Simulation summary

Q: What does GGA-PBEsol give for TiIrCoAl (P4mm, No. 99)?
A: The lowest zone-center optical phonon frequency (negative if imaginary) is 153.2 cm^-1.